Computed values

formula, case, method, remark, result
N on O's site in amorphous In-Ga-Zn oxide (In:Ga:Zn = 1:3:2), "at an O site originally bonded to Ga at 1.87 Å, In at 2.07 Å, In at 2.07 Å", HSE06 (relaxed in HSE06), "a learned potential made the glass; not checked against measurements, and a related check on crystals missed; the RPA puts such levels lower in energy; one site in one model", transition level below conduction band (+1/-1) 1.30 eV
N on O's site in amorphous Ga-Zn oxide (Ga:Zn = 5:1), "at an O site originally bonded to Ga at 1.85 Å, Ga at 1.85 Å, Ga at 1.89 Å", DD-PBE0, "a learned potential made the glass; not checked against measurements, and a related check on crystals missed; one site in one model", transition level below conduction band (+1/-1) 1.75 eV; transition level above valence band (+1/-1) 3.06 eV
N_O in a-InGaZnO₄, "at an O site originally bonded to Ga at 1.92 Å, Zn at 2.00 Å, Ga at 2.11 Å, In at 2.25 Å", HISS, "a learned potential made the glass; not checked against measurements, and a related check on crystals missed; a single hole may be bound too weakly; one site in one model", transition level below conduction band (+1/0) 1.37 eV; transition level below conduction band (0/-1) 1.48 eV; transition level above valence band (+1/0) 1.94 eV; transition level above valence band (0/-1) 1.84 eV
nitrogen-on-oxygen substitutional defect in amorphous indium-gallium-zinc oxide (In:Ga:Zn molar ratio of 4:2:3), "fourfold O site in the pristine host, with Zn at 1.94 Å and In at 2.12, 2.24 and 2.28 Å", r2SCAN, "a learned potential made the glass; not checked against measurements, and a related check on crystals missed; the RPA puts such levels lower in energy; one site in one model", transition level below conduction band (+1/-1) 0.64 eV
interstitial oxygen in amorphous Ga₂O₃, "per-site values, averaged", HSE06, "a learned potential made the glass; not checked against measurements, and a related check on crystals missed; the RPA puts such levels lower in energy", transition level below conduction band (0/-2) 1.65 eV
N on O's site in amorphous In-Ga-Zn oxide (In:Ga:Zn = 2:1:2), "at an O site originally bonded to Ga at 1.82 Å, Ga at 1.85 Å, Zn at 1.98 Å", HSE06, "a learned potential made the glass; not checked against measurements, and a related check on crystals missed; the RPA puts such levels lower in energy; one site in one model", transition level below conduction band (+1/-1) 0.65 eV
substrate-free 1L h-BN with one adsorbed H atom, -, r²SCAN+rVV10 with spin–orbit coupling, the conduction band edge is a weakly bound state; such values missed their lab check, transition level below conduction band (+1/0) 3.23 eV; transition level below conduction band (0/-1) 2.82 eV
interstitial O in amorphous In-Ga oxide (In:Ga = 3:1), "at a site where it rests at charge 0 as a peroxide ion, with O bonded to In at 2.20 Å, In at 2.24 Å, and O bonded to Ga at 1.89 Å, In at 2.14 Å", DD-PBE0, "a learned potential made the glass; not checked against measurements, and a related check on crystals missed; a single hole may be bound too weakly; one site in one model", transition level below conduction band (0/-1) 0.63 eV; transition level below conduction band (-1/-2) 1.13 eV; transition level above valence band (0/-1) 2.38 eV; transition level above valence band (-1/-2) 1.87 eV